Computed values

r2SCAN+SOC gives the (10-11) surface of D019 Ti3Sn [P63/mmc] (3.4 Å film) an electronic density of states near the Fermi level (within about 0.2 eV) of 1.476 states/eV per atom.
r2SCAN+D3(BJ) gives In15Ga9Te12As2Se10 [Cm] (long dopant–dopant distance) a calculated energy separation between the highest filled and lowest empty states of 0.000 eV.
DFT-r2SCAN predicts that the (10-11) surface of CsSrBr3 (cesium strontium bromide) [R-3] (13.4 Å thick film) has an IP of 6.2 eV.
r2SCAN+SOC gives vanadium on the Ti site in TiMo2Si2C5 [R3m] (site fraction 1/4) an electronic density of states near the Fermi level (within about 0.4 eV) of 0.360 states/eV per atom.